* ZrTiN2 in No. 166, C in an interstitial position: DFT-r2SCAN binding energy of one added C atom -4.03 eV, volume that one added C atom takes up 11.7 Å³, change of the cell's net moment with one C atom added 0.00 μB
* AgAlSnS4 in No. 95: r2SCANh formation energy -0.73 eV per atom